Simulation summary

Formula	Case	Method	Remark	Smallest bond length between Si of the adsorbate and Ni of the surface [Å]	Minimum Si-Si bond length between adsorbate and surface [Å]	Smallest bond length between H of the adsorbate and Ni of the surface [Å]	Longest Si-H bond length in the adsorbate [Å]	d<sub>max</sub>(Si-Si) within the adsorbate [Å]
adsorbed SiH<sub>3</sub>SiH<sub>2</sub>SiH<sub>2</sub> on the Ni-terminated δ-phase Ni<sub>2</sub>Si(100) slab (lattice parameters b < a < c) with a preadsorbed CH<sub>2</sub>CHCH<sub>2</sub> coverage of 2.9 nm⁻²	1.05 nm² surface supercell	rev-vdW-DF2	the layer rearranges into a higher form than its reference, and a lower one may exist; an adsorbate has partly split	2.19	2.42	1.55	1.77	2.82
Si<sub>3</sub>H<sub>8</sub> adsorbed on a silicon-terminated NiSi<sub>2</sub>(111) slab precovered with 15.6 nickel atoms per nm²	1.15 nm² surface supercell	rev-vdW-DF2	an adsorbate has partly split; it may split as it lands	2.31	2.67	1.52	1.83	2.90